First-principles data

Ta24W7Co (Fmmm, orthorhombic) by r2SCAN meta-GGA → formation energy from the elements -0.05 eV atom⁻¹